{"compound": "sodium holmium chloride Na3HoCl6", "space_group": "P21/c", "system": "(001) facet, NaCl termination above Cl", "method": "r2SCAN+rVV10", "remark": "4f levels left out", "filled surface states above valence top [eV]": 0.11, "tensile surface stress averaged over directions [N/m]": -0.1}
{"compound": "strontium ruthenium oxide SrRuO4", "space_group": "I41/a", "system": "(101) facet, Sr termination above O", "method": "r²SCAN", "filled surface states above valence top [eV]": 0.13, "tensile surface stress averaged over directions [N/m]": 0.2}